Simulation summary

transition-state theory on RPBE with r2SCAN+rVV10's prefactor predicts that a single Mg atom adsorbed on clean NiAl(110) (remark: the same calculation in r2SCAN+rVV10 missed its lab check on barriers) has a hopping rate per path in the second easiest direction at 25 °C of 66000 s⁻¹, a hopping rate per path in the second easiest direction at 100 °C of 2.4e+06 s⁻¹, a hopping rate per path in the second easiest direction at 250 °C of 1.4e+08 s⁻¹ and a hopping rate per path in the second easiest direction at 400 °C of 1.4e+09 s⁻¹.
transition-state theory on r2SCAN+rVV10 gives a single Y atom adsorbed on clean GaN(101̄0) (remark: this method missed its lab check on barriers; the adatom is metastable, as it's lower once it enters or rearranges the surface) a hopping rate per path in the second easiest direction at 25 °C of 1e-36 s⁻¹, a hopping rate per path in the second easiest direction at 100 °C of 6.8e-27 s⁻¹, a hopping rate per path in the second easiest direction at 250 °C of 1.1e-15 s⁻¹ and a hopping rate per path in the second easiest direction at 400 °C of 1.7e-09 s⁻¹.